A neutral Ge monovacancy (site 2 of 5) in ordered Si$_{0.125}$Ge$_{0.875}$ (Amm2, no. 38) (supercell size: 32 atoms, chemical potential limit: Si-rich) was studied in rSCAN (remark: doubtful: it includes the strain energy of another functional's geometry), where its formation energy equals 3.10 eV.
Within MACE-MPA-0 (machine-learned potential), a neutral O vacancy (next to 2 Ti) in Sr2TiRuO6 (P4/mmm) (30-atom cell, from the pure elements) is found to have a formation energy of 3.69 eV.
Within LDA, a neutral S monovacancy in ordered GeS$_{0.5}$Te$_{0.5}$ (R3m, no. 160) (28-atom supercell, elemental reference states) (remark: doubtful: it includes the strain energy of another functional's geometry) is found to have a formation energy of 2.71 eV.
Within MACE-MPA-0 (machine-learned potential), a neutral N monovacancy (site 2 of 2) in β-Sn$_{3}$N$_{4}$ (supercell size: 28 atoms, chemical potential limit: N-rich) is found to have a formation energy of 0.43 eV.